At the rev-vdW-DF2//r²SCAN+rVV10 level, the reaction C2H5S2* + H* → ethanedithiol at a full inhibitor layer of 1,2-ethanedithiol (bound by ethanedithiol + NH2* → C2H5S2* + NH3; 3.4 per nm²) on a-Si3N4 with 4.3 NH2/nm² and 4.3 NH/nm² (simulation cell cross-section 1.16 nm²) (remark: r2SCAN+rVV10 missed its lab check on layers' densities and losses; a lower path may exist; its edge-sharing tetrahedra may be unusually reactive; one patch of a glass that a learned potential made; the products lie above the transition state; the reference surface relaxed to a lower form; the slab has a lower form) shows an activation barrier of 2.24 eV.
At the HISS level, the self-trapped-hole peroxide state (q = +2) in a-In-Ga-Zn-O with In:Ga:Zn = 1:4:1 (on atoms within a few Å of an O site at the VBM, initially bonded to Ga (1.83 Å), Ga (1.84 Å) and Zn (1.96 Å)) (remark: a learned potential made the glass; not checked against measurements, and a related check on crystals missed; one site in one model) shows a transition level below conduction band (+2/0) of 2.31 eV and a transition level above valence band (+2/0) of 1.59 eV.
According to RPBE, Ti vacancy in Al2Ti (Cmmm) (with the a axis shorter than b) (remark: the same calculation in r2SCAN missed its lab check on diffusion in compounds; a lower path may exist; uses lower magnetic states in which it wasn't relaxed) has a migration barrier (along c) of 2.99 eV, an activation energy of diffusion, formation plus migration (along c, stoichiometric crystal at 300 °C) of 4.25 eV and a migration barrier counted from the lowest metastable state on its path (along c) of 2.08 eV.
At the harmonic transition-state theory on RPBE//rev-vdW-DF2 level, the reaction SiHI* → SiI* + H* on Si-terminated tetragonal MoSi2(112) (remark: the surface itself rearranges) shows a log10 of the forward rate constant in s⁻¹ (200 °C) of 7.0, a log10 of the forward rate constant in s⁻¹ (300 °C) of 8.1, a log10 of the forward rate constant in s⁻¹ (400 °C) of 8.8 and a log10 of the backward rate constant in s⁻¹ (300 °C, per site at unit coverages) of 5.7.
According to LAK on r²SCAN geometries, 3C-SiC (space group F-43m) doped with 1.5×10²¹ cm⁻³ Ga occupying 3.12% of the Si sites (periodic dopants in the neutral charge state, lattice vectors of the r2SCAN-relaxed undoped host, spin-orbit effects omitted) (remark: the same calculation in HSE06 missed its lab check) has an optical effective mass of the holes of 0.748 m_e and a unscreened plasma energy of 1.67 eV.
At the r²SCAN on r²SCAN+rVV10 geometries level, a surface Si atom (bonded to 4 Ni and Si, and to F of the adsorbate; 0.1 Å above the adsorbate-free surface's top heavy atom) beside reacted CF2 (split into CF (on Ni and Si) and F (on Si)) on clean NiSi(010) (Pnma setting, b the shortest axis) (at a coverage of 0.89/nm²) (remark: the thin slab distorts; the surface is metastable, as it has a lower form; other products may be lower) shows a Bader charge of Si (ground state) of 1.22 e and a Bader charge of Si (with the core hole, counting its charge) of 0.51 e.
At the PBEsol level, a tantalum interstitial defect (Ta_i) in HfO2 (No. 29) (lowest-energy structure on the migration pathway) (remark: depends on the cell's size; a rival form or path lies close; not checked against measurements) shows a relaxation volume (charge +2, Fermi level at the valence band top) of 17.5 Å³ and a relaxation volume (charge +2, Fermi level at the conduction band bottom) of 21.2 Å³.
At the PBE0-D3(BJ)//ωB97X-D3(BJ) level, the gas-phase dissociative electron attachment e⁻ + CuCl(C2Me2) → Cu(C2Me2)⁻ (as loosely held pieces) + Cl (C2Me2: 2-butyne) (remark: not checked against measurements) shows a thermochemical threshold energy at 0 K of 4.18 eV.
At the r²SCAN+rVV10 level, a C atom (bonded to 2 H and 2 C; one of 2 alike) of intact adsorbed (1,3-cyclohexadiene)(methylcyclopentadienyl)iridium on Ir(111) surface with a 1/4 ML (2×2) oxygen overlayer in fcc hollow sites (at a coverage of 0.98/nm²) shows a bond length C-H of 1.10 Å, a shortest bond length C-C of 1.51 Å, a longest bond length C-C of 1.53 Å and a height above the adsorbate-free surface's top heavy atom of 2.5 Å.
At the RPBE//rev-vdW-DF2 level, the SiN(CH3)2* → N(CH3)2* + Si* step on the Si-terminated TaSi2(10-12) slab shows an activation barrier from the adsorbed reactant of 0.96 eV.
According to r²SCAN+rVV10//rev-vdW-DF2, cyclo[C(CH2CH3)CH2CH2CH2CH]* -> cyclo[C(CH2CH3)CH2CH2CHCH]* + H* on Al-terminated RuAl(100) (remark: not checked against measurements) has a reaction energy (each species adsorbed separately) of 0.20 eV.
At the scalar-relativistic r²SCAN level, a free pair of neutral oxygen and xenon atoms (lowest-energy electronic state found) shows a highest occupied orbital energy (0.2 Å apart) of -2.60 eV, a highest occupied orbital energy (0.25 Å apart) of -2.82 eV, a highest occupied orbital energy (0.3 Å apart) of -3.28 eV, a highest occupied orbital energy (0.35 Å apart) of -3.93 eV, a highest occupied orbital energy (0.4 Å apart) of -4.16 eV and a highest occupied orbital energy (0.45 Å apart) of -3.95 eV.
According to PBEsol ΔSCF on r²SCAN+rVV10 geometries, a surface Zn atom (bonded to 3 O, and to I of the adsorbate; 0.9 Å below the adsorbate-free surface's top heavy atom; one of 3 alike) beside reacted SiH2I2 (split into H2ISi (on O) and I (on Zn)) on bare amorphous InGaZnO4 (coverage 0.86 per nm²) (remark: its lab check passed, but had no case like this; one small patch, and a learned potential made the glass; other products may be lower) has a core-level Zn 2p3/2 binding-energy shift (relative to the substrate's own line) of 0.82 eV.
According to r²SCAN, Ni at the Rh(111)/β-Si3N4(0001) coincidence interface (1 solute per 1.56 nm², 25:3 surface unit cell match, twist angle 30°, Si3N4 strain 2% and 2%) (remark: this method missed its lab check; an idealized interface, with no sites tried inside the Si3N4; the host has moments that may be an artifact; includes a transfer of charge that parted faces wouldn't have) has a Rice-Wang change in the work of separation per solute atom (negative if embrittling) (solute on the Si3N4 fracture surface) of 0.79 eV and a change in the work of separation per area (solute on the Si3N4 fracture surface) of 0.08 J/m².
At the PBEsol in Quantum ESPRESSO on r²SCAN+rVV10 geometries level, a shorted capacitor of polar (Pca21) HfO2 (001) between Si-ended CoSi2(001) electrodes (8 cation planes thick, fluorite-type CoSi2 strained to fit the film, abrupt single-domain model, polarization counted from cubic fluorite) (remark: not checked against measurements; the electrode is strained by up to 5.6%) shows an out-of-plane electric field in the film (negative if it opposes the polarization) of -0.5 MV/cm.
According to RPBE, Ta at the Mo/TiN coincidence phase boundary, (110) plane of Mo against the N-terminated (111) plane of TiN (1 solute per 0.98 nm², 14:13 surface unit cell match, twist angle 0.8°, TiN strain 0.2% and -2.7%) (remark: not checked against measurements; an idealized interface, with no sites tried inside the TiN) has a segregation energy from a substitutional site in bulk Mo (negative if bound) (most stable site) of -0.55 eV.
According to detailed balance with unit sticking on optB88-vdW//rev-vdW-DF2, SiH2Cl2 on Ru/Si-terminated RuSi(110) (CsCl prototype) (remark: the same calculation in rev-vdW-DF2 missed its lab check on binding energies; some starts fell apart, so it may be short-lived) has a log10 of the desorption rate constant in s⁻¹ (200 °C) of 0.8, a log10 of the desorption rate constant in s⁻¹ (300 °C) of 3.6 and a log10 of the desorption rate constant in s⁻¹ (400 °C) of 5.5.
According to r²SCAN+rVV10, the reaction Ga* + 3 F* + 3 Hacac(g) → Ga(acac)3(g) + 3 HF(g) at the added Ga atom (originally bonded to 6 F) on (01-12) GaF3 with one additional GaF3 unit (2.01 nm^2 surface supercell) (remark: this method missed its lab check on which materials etch) has an overall reaction energy per atom removed of 1.72 eV.
According to rev-vdW-DF2, a vacancy of S in free-standing monolayer MoS2 (2H) under 2% biaxial compression (remark: not checked against measurements) has a formation energy when neutral (from α-S) of 2.50 eV, a formation energy when neutral (Mo-rich) of 1.18 eV and a formation energy when neutral (S-rich) of 2.50 eV.
At the r²SCAN level, a Zn atom (bonded to 4 O; 3.77 Å from the defect) at an O vacancy holding one H (charge +1; as H on metal; the missing O was bonded to 1 In, 1 Ga and 1 Zn; nearest metals Ga at 1.9 Å, Zn at 2.3 Å, In at 2.6 Å, Zn at 3.0 Å and In at 3.5 Å) in amorphous InGaZnO_x (In/Ga/Zn molar ratio 4/2/3) (remark: not checked against measurements; a learned potential made the glass; without the cell's charged background, about 0.2 eV higher per unit of positive charge; with the core hole its sign may differ) shows an initial-state Zn 1s binding-energy shift (relative to its element's mean in the defect-free film) of 0.10 eV and an initial-state Zn 1s binding-energy shift (relative to the same atom without the defect) of 0.01 eV.
According to B3LYP-D4/C-PCM, the second transition state in the aqueous cleavage of the Si-O bond of Si((CH2)3NH2)(OH)2-OSiH3 (a cluster model of a low-k film or a silane's monolayer) by HF with H3O⁺ (3 further explicit waters, etchant at 1 mol/L, its parts already together, associative path; at this point: H transfer) has a Si-O distance (bond to the leaving group) of 1.883 Å and a magnitude of the imaginary frequency of 589 cm-1.
According to rev-vdW-DF2//r²SCAN+rVV10, tetrakis(dimethylamido)molybdenum adsorbed on a full inhibitor layer of acetic acid (bound by AcOH → C2H3O* + O* + ½ H2; 3.9 per nm²) on pristine Mo(110) (simulation cell cross-section 1.54 nm²) (remark: not checked against measurements; the adsorbed precursor is ionized, so this holds only at about one per cell) has a molecular adsorption energy (negative if bound) of -1.07 eV.
According to ωB97X-D3(BJ), gaseous Mo(NtBu)H⁺ (triplet, cation of: (tert-butylimido)hydridomolybdenum) has a Hirshfeld charge on the Mo atom of 0.90 e, a Hirshfeld charge on the tert-butylimido ligand of 0.18 e, a Hirshfeld charge on the lone H on the central Mo of -0.08 e, a Hirshfeld spin population on the Mo atom of 2.15, a Hirshfeld spin population on the tert-butylimido ligand of -0.16 and a Hirshfeld spin population on the lone H on the central Mo of 0.01.
At the r²SCAN level, a freestanding 1.17-nm-thick (10-10)-oriented thin film of Ru (No. 194) ([1-210] transport at 300 K, ordered nitrogen adlayer of 8.7 atoms per nm² on top of a slab of 10 atomic layers, each face cut at a plane of ruthenium 0.78 Å above the next plane) (remark: not checked against measurements; magnetic here, unlike the bulk, perhaps spuriously; functionals differ widely on its moments) shows a ballistic conductance per width of 17.8 G₀/nm, a ballistic conductance per cross-sectional area of 1.17 ×10¹⁵ S/m², a ratio to the bulk's ballistic conductance per area of 0.805, a ratio to the bulk's conductivity (at the same constant relaxation time) of 0.585, a share of the ballistic conductance in the majority spin channel of 51 % and a ratio to the clean film's ballistic conductance (along the same crystal direction) of 0.854.
At the r²SCAN ΔSCF on HSE06 geometries level, a Si atom (bonded to 4 O at 1.57 to 1.70 Å; 2.1 Å from the defect's centre; 1.2 Å into the amorphous SiO2 from the interface) at an O vacancy with added 2 H (charge +4; 0.8 Å into the amorphous SiO2 from the interface) in a stack of non-crystalline SiO2 layer over a non-crystalline InGaZnO4 underlayer (remark: atoms' shifts narrowly missed their lab check; one small model of the interface; includes a wider rearrangement of the stack; the passivant doesn't stay bonded at the defect; the frozen core made Si's shifts 12% too large in test molecules) shows a core-level Si 2p binding-energy shift (relative to the mean line inside the amorphous SiO2 without the defect) of 1.12 eV.
At the ωB97M-V//ωB97X-D3(BJ) level, the gas-phase dissociation of the weakly bound complex MoO2Cl2(AsH3)⁻ into MoOCl2(AsH3) and O⁻ (remark: not checked against measurements; far from the other functionals; a ground state's spin is unsure) shows a dissociation energy at 0 K of 6.65 eV.
At the HSE06 ΔSCF on r²SCAN+rVV10 geometries level, a C atom (in C3H7AlO; bonded to H, O and 2 C) of the adsorbed product of the step O-H* + O-AlMe(OiPr)* → (O)2Al(OiPr)* + CH4 (earlier: AlMe2(OiPr) monomer binds at O-H and loses Me as CH4) on amorphous SiO2 with 4.1 OH per nm² (coverage 0.69 per nm²) (remark: its lab check passed, but had no case like this; one small patch, and a learned potential made the glass; the surface is metastable, as it has a lower form; the product may have lower forms) shows a core-level C 1s binding energy (from the vacuum level of the adsorbate-free surface, calibrated to one measured line) of 292.54 eV.
According to ωB97M-V without VV10//ωB97X-D3(BJ), gaseous SnClI2 (name: chlorodiiodotin) (remark: not checked against measurements) has a mean static electronic polarizability of 19.7 Å³.
At the binary-encounter-Bethe (BEB) theory on Hartree-Fock orbitals with an ωB97M-V threshold level, gaseous LaI2 (name: lanthanum diiodide) (remark: not checked against measurements; Hartree-Fock's electronic state may differ from DFT's) shows a total electron-impact ionization cross section at 50 eV of 17.5 Å², a total electron-impact ionization cross section at 70 eV of 16.9 Å², a total electron-impact ionization cross section at 100 eV of 15.3 Å², a total electron-impact ionization cross section at 200 eV of 10.9 Å², a total electron-impact ionization cross section at 500 eV of 5.95 Å² and a total electron-impact ionization cross section at 1000 eV of 3.50 Å².
At the HSE06 level, K adatom on free-standing monolayer GaS (remark: such values missed their lab check) shows a transition level above valence band (+1/0) of 2.78 eV, a transition level below conduction band (+1/0) of 0.46 eV, a transition level relative to the vacuum level (+1/0) of -4.00 eV, a transition level above valence band (0/-1) of 2.96 eV, a transition level below conduction band (0/-1) of 0.27 eV and a transition level relative to the vacuum level (0/-1) of -3.81 eV.
According to rev-vdW-DF2, I2 adsorbed on Al-terminated Al3Ta(110) (remark: some starts fell apart, so it may be short-lived) has a shortest bond from adsorbate I to surface Al of 2.77 Å and a I-I bond length within the adsorbate of 3.05 Å.
According to rev-vdW-DF2, an adlayer of SiH on Ni(111) (0.85 nm² cell) (remark: the surface itself rearranges) has a work function (14.2 per nm²) of 4.48 eV and a mean Bader charge per adsorbate (14.2 per nm²) of 0.30 e.